[r2SCAN+rVV10] a free-standing (111) film of 3 cation layers cut from polar orthorhombic (Pca21) Hf0.5Zr0.5O2, polar axis c, Hf and Zr in alternate planes, with 4 × (O replaced by 2 F) on each face per 45 Å² cell (remark: the same calculation in HSE06 missed its lab check; it may have no barrier to the lower form; only metastable; the k-mesh can miss a band edge): ionisation energy (from the bulk band edge, polarization's positive face) = 9.17 eV, ionisation energy (from the bulk band edge, polarization's negative face) = 9.00 eV
[r2SCAN+rVV10] α-cristobalite SiO2(101) surface with 4.9 single silanol groups per nm², band of the rock of CH3 bonded to In (mixed with the motion of the slab's own bonds; 4 modes per cell) at the reacting site after the step O-H* + InMe3 → O-InMe2* + CH4, simulation cell of 1.6 nm² (remark: such values missed their lab check in r2SCAN+rVV10; the product may have lower forms; less sure, as it couples to atoms that were held): harmonic wavenumber of the band's lowest mode = 670 cm-1, harmonic wavenumber of the band's highest mode = 746 cm-1, harmonic wavenumber (as seen by a field normal to the surface) = 731 cm-1, harmonic wavenumber (as seen by a field parallel to the surface) = 704 cm-1
[LAK ΔSCF on r2SCAN geometries] sandwich of non-crystalline HfO2 between TaN(001) slabs (oxygen content raised by 4.8 atoms per nm²), Ta atom (bonded to 5 N at 2.17 to 2.27 Å and 1 Ta at 2.85 Å; 2.1 Å from the defect's centre; 4.5 Å into the electrode from the electrode's outer plane) at an N vacancy (4.4 Å into the electrode from the electrode's outer plane) in a stack (remark: atoms' shifts narrowly missed their lab check; one small model of the interface; the stack has a lower, rebuilt form): core-level Ta 4f binding-energy shift (relative to the same atom without the defect) = -0.57 eV
[r2SCAN+rVV10] Ru(0001), with a quarter layer of O in hcp hollows (2×2), Cl atom (in Cl4Mo; bonded to Mo) of reacted MoCl5 (split into Cl4Mo (on Ru) and Cl (on Ru)), coverage 0.99 per nm² (remark: other products may be lower): bond length Cl-Mo = 2.31 Å, height above the adsorbate-free surface's top heavy atom = 3.4 Å
[RPBE//rev-vdW-DF2] reaction Ni(tmeda)Cl2* + SiCl3* → Ni(tmeda)Cl* + SiCl4* on Ni-terminated δ-Ni2Si(100) (axes b < a < c), tmeda: tetramethylethylenediamine (remark: only an estimate, as no saddle converged; further bonds break past the saddle): activation barrier from the separately adsorbed reactants = 1.07 eV
[r2SCAN meta-GGA] beta-Si3N4 (P63/m), Os on Si's site, net spin 0 μB at charge 0 and 1 μB at charge -1 (remark: such values missed their lab check): relaxation energy (charge 0, from the geometry of charge -1) = 0.80 eV, Huang Rhys factor (charge 0, from the geometry of charge -1) = 19, effective phonon energy (charge 0, along the 0/-1 configuration coordinate) = 33 meV, relaxation energy (charge -1, from the geometry of charge 0) = 0.77 eV, Huang Rhys factor (charge -1, from the geometry of charge 0) = 19, effective phonon energy (charge -1, along the 0/-1 configuration coordinate) = 33 meV
[DD-PBE0 on HSE06 geometries] zinc blende SiGe (F-43m), O–H defect pair (O_{i}–H_{i}), an ordered alloy, charge 0, spin 1/2, about Cs symmetry, nucleus: Ge with 3 Si at 2.38 to 2.39 Å and 1 O at 2.60 Å, with the most spin (remark: this charge is never the stable one): net spin on the atom (in its Voronoi cell) = 0.393 electrons
[GGA-PBEsol] 6-atom Sn cluster on clean Si(100), p(2×2) asymmetric-dimer reconstruction, most favorable adsorption geometry found, cluster unreacted with the surface (remark: the same calculation in r2SCAN+rVV10 missed its lab check; may include a change of the surface itself; a larger cell may hold a lower, longer shape; the flat form isn't level): binding energy per atom against isolated adatoms (positive if bound) = 0.32 eV, energy to detach one atom as an isolated adatom = -0.05 eV
[GGA-PBEsol] AlZr3 (Pm-3m), Al_Zr-V_Zr pair (remark: not checked against measurements): binding energy (positive if they attract) (Zr vacancy and Al on Zr's site) = 0.11 eV
[r2SCAN + a Boltzmann size-effect model] δ-TiN, (110)-oriented single crystal, current direction [1-10], completely diffuse boundary scattering at the surfaces (remark: not checked against measurements; its bulk resistivity comes from a calculation that missed its lab check): square-wire resistivity at 295 K (5 nm wide) = 28.3 μΩ cm, square-wire resistivity at 295 K (10 nm wide) = 21.9 μΩ cm, square-wire resistivity at 295 K (20 nm wide) = 19.0 μΩ cm
[HSE06 on r2SCAN+rVV10 geometries] single-layer GeS with the SnS-type structure, at -2% strain along the armchair axis with the other axis held, in a form with no polar shift, on the polar form's lattice (remark: not checked against measurements): energy relative to the polar form = 708.90 meV per 4-atom cell
[CCSD(T)//PBE0-D3(BJ)] gas-phase reaction [GaCl2(SMe)]2 → 2 GaCl2(SMe) (remark: not checked against measurements): dissociation enthalpy at 298 K = 158.4 kJ/mol
[r2SCAN + transition-state theory] interstitial H in amorphous InGaZnO4 of low density (5.24 g/cm³), mean over samples (remark: a learned potential made the glass; the activation energy is too high, to judge by measurements): activation energy of the defect's diffusivity (charge +1, 100 to 400 °C) = 1.21 eV
[PBEsol on rescaled r2SCAN geometries (VASP)] GaAs (F-43m), Ge substituting for As at the (110) antiphase boundary, after in-plane sliding from the ideal configuration, defect charge -1, with respect to the same defect in the bulk (remark: not checked against measurements): site energy (1.1 Å from the fault's middle, beside 1 As and 3 Ga) = -0.308 eV, site energy (3.0 Å from the fault's middle, beside 4 Ga) = 0.044 eV
[r2SCAN-D4/SMD//B3LYP-D4 with 12 explicit outer waters] the aqueous equilibrium [Co(H2O)6]²⁺ + C2H4N4 ⇌ [Co(C2H4N4)(H2O)5]²⁺ + H2O, ligand, in any protonation state: 3-amino-1,2,4-triazole (remark: the same calculation in ωB97M-V/SMD missed its lab check; the method's mean absolute error on like measurements is 1.9 log units): log10 of the binding constant at 25 °C = 4.5
[DFT-LDA] bilayer of α-In2Se3-type Ga2Se3 (fourfold side down) on α-In2Se3-type Ga2Se3 (fourfold side up) midway between AcBbA BcCaB and AcBbA CaAbC stacking, site order: bottom to top, uppercase = anion (remark: not checked against measurements): energy relative to AcBbA BcCaB stacking = 15.71 meV per unit cell, interlayer spacing between the facing atomic planes = 3.237 Å
[r2SCAN meta-GGA] Zn impurity at the Σ9 (114)[1-10] symmetric tilt grain boundary in body-centered cubic Mo, solute swapped for a Mo atom 1.9 Å from the plane of the boundary, one per 0.84 nm² of boundary area (remark: this method missed its lab check): segregation energy from a substitutional site in bulk Mo (negative if bound) = -0.18 eV
[RPBE//rev-vdW-DF2] N-covered tetragonal WSi2(112) surface with Si termination (atomic N adlayer), A = 1.24 nm² (remark: not checked against measurements; the surface itself rearranges): mean formation energy per adsorbate (4.8 per nm², against N2(g)) = -0.49 eV, mean formation energy per adsorbate (7.2 per nm², against N2(g)) = -0.42 eV, mean formation energy per adsorbate (9.6 per nm², against N2(g)) = -0.32 eV
[RPBE on r2SCAN geometries] lithium in place of an tantalum atom in amorphous Ta4N5, mean across local environments, one per site (remark: not checked against measurements; a learned potential made the glass; only 2 sites gave a value; sites were chosen for an easy hop of the host's atom): binding energy to a neighbouring Ta vacancy (positive if they attract) = -0.53 eV
[ωB97X-D3(BJ)] insertion channel of the gas-phase SiCl2 + SnCl4 reaction leading to Sn(SiCl3)Cl3: Hirshfeld charge on the Sn in the product = 0.42 e, Hirshfeld charge on the Si in the product = 0.26 e
[BEEF-vdW on rev-vdW-DF2 geometries] adsorbate-free Cu(111) surface, ordered monolayer of the alkyne C6H10 (R-C≡CH → RCC* + ½ H2, R = butyl) (remark: this kind of calculation missed its lab check): packing density with the lowest energy per molecule (out of 3.64, 4.55 and 5.21) = 3.64 molecules/nm²
[optB88-vdW//rev-vdW-DF2] reaction Ta(cyclo[CCHCHCHCH])* → Ta* + cyclo[CCHCHCHCH]* on N-terminated ε-TaN(10-11) (remark: the same calculation in rev-vdW-DF2 missed its lab check; a much lower path may exist): activation barrier from the adsorbed reactant = 2.40 eV
[PBEsol (partly with r2SCAN force constants) + T-matrix and Boltzmann transport] 4H-SiC (P63mc), Cu on C's site, 4H polytype, quasi-cubic (k) C site, neutral, 3 unpaired electrons, 1e20 defects/cm³, averaged over directions (remark: the same calculation in r2SCAN missed its lab check; leaves out scattering by the defect's spin or reorientation; from a small supercell, whose images affect the defect strongly): lattice thermal conductivity at 300 K (with only the defect's mass change) = 209 W/(m K), lattice thermal conductivity at 300 K (with only the defect's force-constant change) = 207 W/(m K)
[r2SCAN meta-GGA] amorphous indium gallium zinc oxide with an atomic ratio of In:Ga:Zn = 3:1:1, 14 O atoms (those within 4 Å of the defect) at an O vacancy (charge 0; the missing O was bonded to 2 In and 1 Zn; nearest metals In at 1.7 Å, Zn at 1.8 Å, In at 1.9 Å, In at 3.3 Å and Zn at 3.3 Å) (remark: not checked against measurements; a learned potential made the glass; it may ionize in a larger cell; includes a lasting rearrangement of the glass): mean initial-state O 1s binding-energy shift (relative to the same atoms without the defect) = -0.05 eV
[transition-state theory on r2SCAN-D4//PBE0-D3(BJ)] gas-phase reaction Ru(Me-amd)3 + H2O → Ru(OH)(Me-amd)2 + HMe-amd, Me-amd: N,N'-dimethylacetamidinato (remark: not checked against measurements; the saddle lies below the separated products; the barrier from the reactants' complex may be much higher): log10 of the rate per molecule in s⁻¹ under 100 Pa of the co-reactant (200 °C) = -0.9, log10 of the rate per molecule in s⁻¹ under 100 Pa of the co-reactant (300 °C) = 0.4, log10 of the rate per molecule in s⁻¹ under 100 Pa of the co-reactant (400 °C) = 0.7
[DFT-LDA] tetragonal (P42/nmc) ZrO2, clamped to the polar phase's (011) plane at +2% biaxial strain, in its own lowest orientation (remark: not checked against measurements; the tetragonal cell is distorted, and is tetragonal only on average; the atoms moved further after the cell was relaxed, which leaves some stress): mean optical permittivity = 5.31
[transition-state theory on r2SCAN on r2SCAN+rVV10 geometries] hydrogenated amorphous silicon nitride (SiN:H) with 20% H (modelled as Si44N62H26), one NH3 molecule (remark: not checked against measurements; the glass is a bond-switching model; may hold only below about 10^0 Pa; for the intact gas, which may also react with the glass; uncertain by an order of magnitude or more; a real film may be far more permeable; in some cells a lower path may be missing): log10 of the permeability in mol/(m s Pa) (dilute gas, 25 °C, median over 5 cells) = -52.1
[optB88-vdW//rev-vdW-DF2] CO2 adsorbed on Ir(111) precovered with 9.7 O per nm², 1.03 nm² cell (remark: the same calculation in rev-vdW-DF2 missed its lab check on clean surfaces; the search may have missed a lower arrangement of the layer): adsorption energy (negative if bound) = -0.29 eV, change in adsorption energy from the clean surface (positive if weaker) = -0.07 eV
[HSE06 hybrid DFT] monoclinic Ga2O3, H–vacancy defect pair (H_{i}–V_{Ga}), minimum-energy configuration at every charge state (remark: not checked against measurements): transition level above valence band (-1/-2) = 2.10 eV, pressure coefficient of the transition level's height above the valence band (-1/-2) = 17 meV/GPa, pressure coefficient of the transition level's depth below the conduction band (-1/-2) = 29 meV/GPa
[r2SCAN meta-GGA] amorphous indium gallium zinc oxide with an atomic ratio of In:Ga:Zn = 2:1:1, Ga atom (neighbours O at 1.80, 1.83, 1.86 and 1.89 Å; nearest metal Ga at 3.13 Å; 2.51 Å from the defect) at interstitial H (charge +1; as a hydroxyl; nearest metals Ga at 2.5 Å, In at 2.7 Å, In at 3.0 Å, In at 3.3 Å and Zn at 3.5 Å) (remark: not checked against measurements; a learned potential made the glass; without the cell's charged background, about 0.2 eV higher per unit of positive charge; with the core hole its sign may differ): initial-state Ga 1s binding-energy shift (relative to its element's mean in the defect-free film) = 0.42 eV, initial-state Ga 1s binding-energy shift (relative to the same atom without the defect) = 0.41 eV
[ωB97M-V with measured sublimation enthalpies and rev-vdW-DF2's formation energy of the solid] reaction Pt(acac)2(g) + 1/3 Si3H8(g) → PtSi(s) + 2 CH3C(O)CHCCH2(g) + 1/3 H2(g) + 2 H2O(g), acac: acetylacetonate (remark: this method missed its lab check): reaction enthalpy at 298 K = -0.07 eV
[r2SCAN meta-GGA] amorphous indium gallium zinc oxide with an atomic ratio of In:Ga:Zn = 2:1:2, O atom (bonded to 1 In, 1 Ga and 2 Zn; to 1 In, 1 Ga and 1 Zn without the defect; 3.28 Å from the defect) at an O vacancy holding one H (charge -1; as H on metal; the missing O was bonded to 3 In and 1 Ga; nearest metals Ga at 1.6 Å, In at 2.2 Å, In at 2.4 Å, In at 2.5 Å and Ga at 3.4 Å) (remark: such values missed their lab check; a learned potential made the glass; the structure isn't a minimum in HSE06; it may ionize in a larger cell; metals trap two of the electrons, and in HSE06 such forms are almost never as stable as charge +1): quadrupole coupling C_Q of ¹⁷O = 3.49 MHz, field-gradient asymmetry η = 0.52